Formula, Space group, System, Theory, Remark, Lowest zone-center optical phonon frequency (negative if imaginary) [1/cm]
Cs2MoF5, P4/mmm, +1.5% biaxial strain in the (001) plane, HSE06, not the ground state, 33.89
rhombohedral BrCl2Cs, R-3m, -, vdW-DF2, -, 65.10